Computed values

Compound & Space group & System & experimental value & Method & Calculated band gap [eV] \\
\hline
alpha-V2O5 & Pmmn & +2.25% shear strain between [010] and [100] & unstrained V2O5 (Pmmn): band gap = 2.2 eV (indirect) & TASK & 2.6 \\
TlPF6 & R-3m & (0001) biaxial strain, ε = +0.8% & - & GGA-PBEsol & 6.1 \\
CaPdF6 & Fm-3m & +3% biaxial strain in the (111) plane, other dimensions held & - & HSE & 4.2 \\
Al2S2Se & Cc & with the lattice vectors of Ga2S2Se & - & HISS+SOC & 4.5 \\